compound  case  functional  remark  E(TS) − E(adsorbed reactants) [eV]  energy of the transition state with respect to the infinitely separated reactants [eV]  ΔE‡_rev (adsorbed products → TS) [eV]
(101) surface of α-cristobalite SiO₂ with 4.9 Q³ silanols per nm²  reaction O-AlMeCl* + H2O2 → O-AlCl(OMe)* + H2O (oxidant's insertion; following O-H* + AlMe2Cl → O-AlMeCl* + CH4; the grafted Al is bonded to one O and one OH of the surface), 1.63 nm² cell  rev-vdW-DF2//r2SCAN+rVV10  not checked against measurements; a higher saddle may lie on the way  1.07  0.21  4.36